We ran r²SCAN on the (10-10) surface of CoNiSi4 [R-3m] (6.5 Å film) and found that its surface energy per unit area is 1.99 J m-2.

We ran SevenNet-0 (machine-learned potential) on NiFe [No. 166] and found that its formation energy per atom is -0.02 eV atom⁻¹.

When ScB2N3 [No. 12] is calculated with PET-OMAD-S (machine-learned potential), the formation energy per atom is -1.25 eV atom⁻¹.

When a neutral W vacancy in W2B [I4/mcm] (24-atom cell) is calculated with r2SCAN+SOC, the electronic DOS in a window of about ±0.4 eV centered on the Fermi energy is 0.439 states/eV per atom.